Calculated properties

## trigonal NaLiBe2As2 [P-3m1]
DFT-PBEsol results
V/N: 17 Å3/atom